formula; space group; case; functional; remark; result; experiment
MgSb₂O₄; P4₂/mbc, No. 135; -; r²SCAN+rVV10; -; net moment 0.0 μB/atom; -
MgB4O7; R-3; -; r²SCAN+rVV10; -; net moment 0.0 μB/atom; -
LaNiZnGe₂; I4̄m2, No. 119; -; r²SCAN+rVV10; -; net moment 0.0 μB/atom; -
ordered Rb₀.₅Li₀.₅Cl; I4̄2d, No. 122; -; r²SCAN+rVV10; -; net moment 0.0 μB/atom; -
Li2BaSiTe4; I-42m; -; r²SCAN; -; net moment 0.0 μB/atom; -
KAlSiO₄; P31c, No. 159; -; r²SCAN, of the electrons alone, at long wavelengths; -; "birefringence 0.003; refractive index 1.540"; KAlSiO4 (kalsilite, P63): size of the birefringence = 0.005 (at 589 nm), refractive index = 1.542 (at 589 nm)
ScGe; Cmcm, No. 63; -; r²SCAN; -; "share of sunlight that a flat surface absorbs 51 %; plasmonic quality −ε1/ε2 at 633 nm 0.00; reflectance at 633 nm 41 %; transmittance of daylight through a film 10 nm thick 31 %; contrast of the reflectance between polarisations at 633 nm 1 points; ratio of the second-greatest to the greatest of the three principal plasma energies 0.53"; -
HfTc2Sb; Fm-3m; -; r²SCAN; -; "density 12.28 g/cm³; cohesive energy 5.72 eV/atom; states at Fermi level 0.58 per eV per atom"; -
ScOF; Pmn2₁, No. 31; -; G0W0@r²SCAN; -; "calculated least direct gap by G0W0 with spin-orbit coupling 7.56 eV; calculated excess of the least direct gap over the band gap by G0W0 with spin-orbit coupling 0.00 eV"; -
BiCd2VO6; Cmc21; window: 700 1400; r²SCAN; -; "scattering efficiency of the strongest Raman line between 700 and 1400 cm⁻¹ 254.7 10⁻⁹ per cm and steradian; scattering efficiency of all the Raman lines between 700 and 1400 cm⁻¹, longitudinal ones aside 515.1 10⁻⁹ per cm and steradian; share of the strongest Raman line between 700 and 1400 cm⁻¹ in the spectrum's area 15 %; highest vibration at Γ, without the longitudinal shift 870 cm⁻¹"; -
NaSr₄TlN₂; R3̄m, No. 166; -; r²SCAN+rVV10; -; energy of formation -0.6 eV/atom; -
SmRhP; I4₁md, No. 109; -; r²SCAN; 4f moments left out; net moment 0.0 μB/atom; -